DFT results

SevenNet-l3i5 (machine-learned potential) run on rhombohedral BaLaSn2O6 in R32 finished: formation energy = -2.2 eV per atom